First-principles data

Within HSE06 hybrid DFT, FrAgCl2 (space group Cmcm) is found to have a calculated direct band gap of 4.02 eV, a calculated electronic band gap Eg with SOC included of 3.66 eV and a calculated minimum direct band gap with spin-orbit coupling of 3.96 eV.
Li5Cu(PO4)2 (space group Pm) was studied in r2SCAN meta-GGA, where its number of 3d electrons per copper atom in filled states equals 9.9, its occupied Cu 3d band center relative to the valence band maximum equals -0.58 eV, its number of 3p electrons per phosphorus atom in filled states equals 1.1, its occupied P 3p band center relative to the valence band maximum equals -7.96 eV, its number of 2p electrons per oxygen atom in filled states equals 5.2 and its occupied O 2p band center relative to the valence band maximum equals -5.66 eV.
PbGeO3 (space group R-3) was studied in r2SCAN meta-GGA, where its energy above the convex hull equals 0.0 meV/atom, its energy of cohesion equals 4.69 eV/atom, its density ρ equals 6.35 g/cm3 and its formation enthalpy with spin-orbit coupling equals -1.586 eV/atom. Experimentally, PbGeO3 (phase not stated) has a density of 6.54 g/cm³ (single crystal).
Within r2SCAN meta-GGA, Sr2CaRh4Sb3 (space group P-4m2) is found to have an ε2^inter(3 eV) of 9.0 and an ε2^inter(5 eV) of 6.1.